DFT results

DFT (PBEsol) run on Sr2PdCoSi2 (P-4m2, No. 115) finished: mass density = 4.789 g/cm3, mean nearest-neighbor separation = 2.624 Å, cell parameter a = 3.988 Å, lattice constant c = 8.650 Å, ⟨d⟩ from the Pd site to its 4 NNs = 2.354 Å
DFT (PBEsol) run on Ti6Nb3FeRu2 (Cmmm, No. 65) finished: mass density = 7.474 g/cm3, mean nearest-neighbor separation = 2.642 Å, cell parameter a = 4.286 Å, cell length b = 12.83 Å, lattice constant c = 6.656 Å, ⟨d⟩ from the Ru site to its 8 NNs = 2.614 Å
r2SCAN meta-GGA run on InAu2Bi (Amm2, No. 38) finished: mass density = 12.35 g/cm3, mean nearest-neighbor separation = 2.836 Å
DFT (PBEsol) run on W2TiTa2C5 (R3m, No. 160) finished: mass density = 13.29 g/cm3, mean nearest-neighbor separation = 2.181 Å, cell parameter a = 3.093 Å, lattice constant c = 37.91 Å, ⟨d⟩ from the W site to its 6 NNs = 2.179 Å
r2SCAN meta-GGA run on Y2PtPd3 (R-3m, No. 166) finished: mass density = 10.28 g/cm3, mean nearest-neighbor separation = 2.848 Å, cell parameter a = 5.376 Å, lattice constant c = 13.39 Å, ⟨d⟩ from the Pt site to its 6 NNs = 2.719 Å
DFT (PBEsol) run on Pt2MoTeSe5 (Cm, No. 8) finished: mass density = 8.800 g/cm3, mean nearest-neighbor separation = 2.481 Å, cell parameter a = 6.179 Å, cell length b = 11.22 Å, lattice constant c = 5.502 Å, β angle of the conventional unit cell = 93.43 °
DFT (PBEsol) run on MnFe5Cd4 (P4/mmm, No. 123) (remark: doubtful) finished: mass density = 9.125 g/cm3, mean nearest-neighbor separation = 2.634 Å, cell parameter a = 2.742 Å, lattice constant c = 18.97 Å
r2SCAN meta-GGA run on NiAg2Cu2Ir2 (P1, No. 1), P1 order with 68% unlike pairs finished: mass density = 13.46 g/cm3, mean nearest-neighbor separation = 2.591 Å, cell parameter a = 4.753 Å, cell length b = 7.063 Å, lattice constant c = 7.095 Å
r2SCAN meta-GGA run on HfMoSi2C4 (P3m1, No. 156) finished: mass density = 6.357 g/cm3, mean nearest-neighbor separation = 1.946 Å, cell parameter a = 3.222 Å, lattice constant c = 11.00 Å, ⟨d⟩ from the Hf site to its 4 NNs = 2.116 Å
r2SCAN meta-GGA run on AgAuGa2Se4 (Aem2, No. 39) finished: mass density = 6.316 g/cm3, mean nearest-neighbor separation = 2.443 Å, cell parameter a = 8.350 Å, cell length b = 8.405 Å, lattice constant c = 11.39 Å
r2SCAN meta-GGA run on Sc2BiSb (P6_3/mmc, No. 194) finished: mass density = 6.563 g/cm3, mean nearest-neighbor separation = 2.965 Å
r2SCAN meta-GGA run on HfMnIrSn (F-43m, No. 216) finished: mass density = 14.09 g/cm3, mean nearest-neighbor separation = 2.752 Å, cell parameter a = 6.354 Å, ⟨d⟩ from the Hf site to its 8 NNs = 2.752 Å
HSE06+D3 run on CSe2 (Pa-3) finished: mass density = 2.726 g/cm3, mean nearest-neighbor separation = 1.687 Å, cell parameter a = 7.454 Å, mean distance between the Se site and its first-shell neighbors = 1.687 Å
r2SCAN meta-GGA run on CoRhAl4 (Cmmm, No. 65) finished: mass density = 5.618 g/cm3, mean nearest-neighbor separation = 2.550 Å, cell parameter a = 4.391 Å, cell length b = 8.279 Å, lattice constant c = 4.387 Å, ⟨d⟩ from the Co site to its 14 NNs = 2.749 Å
r2SCAN+rVV10 run on ZrHf3Se8 (R-3m) finished: mass density = 6.701 g/cm3, mean nearest-neighbor separation = 2.669 Å, cell parameter a = 7.524 Å, lattice constant c = 19.09 Å, ⟨d⟩ from the Hf site to its 6 NNs = 2.667 Å
DFT (PBEsol) run on MnFe2Ni2Ir7 (Cmm2) finished: mass density = 17.60 g/cm3, mean nearest-neighbor separation = 2.552 Å, cell parameter a = 5.277 Å, cell length b = 15.71 Å, lattice constant c = 7.418 Å, ⟨d⟩ from the Mn site to its 12 NNs = 2.638 Å
DFT (PBEsol) run on CeMnNiGe2 (I-4m2, No. 119) finished: mass density = 7.940 g/cm3, mean nearest-neighbor separation = 2.545 Å, cell parameter a = 4.062 Å, lattice constant c = 10.12 Å, ⟨d⟩ from the Ni site to its 4 NNs = 2.398 Å
r2SCAN meta-GGA run on PbCdSn2S4 (P2/m, No. 10) finished: mass density = 5.919 g/cm3, mean nearest-neighbor separation = 2.853 Å, cell parameter a = 7.044 Å, cell length b = 4.083 Å, lattice constant c = 7.091 Å, β angle of the conventional unit cell = 109.5 °
r2SCAN meta-GGA run on RuAl3Co2 (P3m1, No. 156) finished: mass density = 6.106 g/cm3, mean nearest-neighbor separation = 2.555 Å, cell parameter a = 2.739 Å, lattice constant c = 12.55 Å, ⟨d⟩ from the Al site to its 12 NNs = 2.730 Å
DFT (PBEsol) run on Ni2OCl2 (I4_1/amd, No. 141) finished: mass density = 4.242 g/cm3, mean nearest-neighbor separation = 1.985 Å, cell parameter a = 5.890 Å, lattice constant c = 9.220 Å, ⟨d⟩ from the Ni site to its 2 NNs = 1.870 Å
r2SCAN meta-GGA run on Nb3Zn2 (I4/mmm, No. 139) finished: mass density = 8.116 g/cm3, mean nearest-neighbor separation = 2.763 Å, cell parameter a = 3.351 Å, lattice constant c = 14.92 Å, ⟨d⟩ from the Zn site to its 14 NNs = 2.982 Å
HSE06 hybrid DFT run on LaYSi2O7 (C2/c, No. 15), C2 order with 33% unlike pairs finished: mass density = 4.318 g/cm3, mean nearest-neighbor separation = 1.750 Å, cell parameter a = 10.58 Å, cell length b = 9.315 Å, lattice constant c = 7.055 Å, β angle of the conventional unit cell = 118.8 °
HSE06+D3 run on RuBi4Br2 (I4/m) finished: mass density = 8.172 g/cm3, mean nearest-neighbor separation = 2.848 Å, cell parameter a = 11.50 Å, lattice constant c = 6.745 Å, ⟨d⟩ from the Br site to its 2 NNs = 2.979 Å
r2SCAN meta-GGA run on BaV2PbO6 (P4/mmm) finished: mass density = 7.543 g/cm3, mean nearest-neighbor separation = 2.109 Å, cell parameter a = 3.905 Å, lattice constant c = 7.830 Å, ⟨d⟩ from the Pb site to its 12 NNs = 2.747 Å
DFT (PBEsol) run on FeCo3Cd4 (P4/mmm, No. 123) finished: mass density = 9.586 g/cm3, mean nearest-neighbor separation = 2.727 Å, cell parameter a = 2.783 Å, lattice constant c = 15.25 Å, ⟨d⟩ from the Cd site to its 8 NNs = 2.736 Å
HSE06 hybrid DFT run on Mg5HgSSe5 (R3, No. 146) finished: mass density = 3.969 g/cm3, mean nearest-neighbor separation = 2.535 Å, cell parameter a = 7.283 Å, lattice constant c = 20.46 Å, ⟨d⟩ from the Mg site to its 4 NNs = 2.554 Å
DFT (PBEsol) run on Sn4SbAs2 (Ama2, No. 40) finished: mass density = 5.996 g/cm3, mean nearest-neighbor separation = 2.737 Å, cell parameter a = 8.288 Å, cell length b = 8.320 Å, lattice constant c = 11.99 Å
DFT (PBEsol) run on Au2HfS2Se (C2/m, No. 12) finished: mass density = 8.095 g/cm3, mean nearest-neighbor separation = 2.403 Å, cell length b = 3.790 Å, lattice constant c = 8.517 Å, β angle of the conventional unit cell = 103.9 °, ⟨d⟩ from the Au site to its 7 NNs = 2.955 Å
rev-vdW-DF2 run on Cu2CrBr6 (R3, No. 146) finished: mass density = 4.812 g/cm3, mean nearest-neighbor separation = 2.365 Å, cell parameter a = 6.525 Å, lattice constant c = 18.49 Å, ⟨d⟩ from the Br site to its 2 NNs = 2.426 Å
r2SCAN meta-GGA run on Y4AgAl3 (Pmm2, No. 25) finished: mass density = 4.566 g/cm3, mean nearest-neighbor separation = 2.927 Å, cell parameter a = 3.824 Å, cell length b = 4.488 Å, lattice constant c = 11.54 Å, ⟨d⟩ from the Ag site to its 9 NNs = 3.045 Å
r2SCAN meta-GGA run on V6ON5 (I4/mmm, No. 139) finished: mass density = 5.414 g/cm3, mean nearest-neighbor separation = 1.941 Å, cell parameter a = 5.588 Å, lattice constant c = 7.693 Å, ⟨d⟩ from the V site to its 4 NNs = 1.958 Å
r2SCAN meta-GGA run on La3Hg2Sn4 (C2/m, No. 12) finished: mass density = 8.050 g/cm3, mean nearest-neighbor separation = 2.960 Å, cell parameter a = 12.38 Å, cell length b = 4.678 Å, lattice constant c = 9.379 Å, β angle of the conventional unit cell = 100.9 °